compound  symmetry  method  remark  SHG coefficient d11 [pm/V]  SHG coefficient d32 [pm/V]  SHG coefficient d12 [pm/V]  SHG coefficient d33 [pm/V]  SHG coefficient d31 [pm/V]  SHG coefficient d13 [pm/V]
SrBiO2(NO3)  Cm  r²SCAN  signs depend on the cell's orientation  -3.85  2.43  -2.38  0.56  0.32  0.25